{"compound": "near-interfacial oxygen vacancy in the SiO2/Si(001) system", "system": "5.3 Å into the amorphous SiO2 from interface 1", "method": "r²SCAN", "remark": "one site in one model; one charge is only metastable; the same calculation in HSE06 missed its lab check", "transition level above valence band of Si (+2/+1) [eV]": -0.40, "transition level above valence band of Si (+2/0) [eV]": -1.81, "transition level above valence band of Si (+1/0) [eV]": -3.22}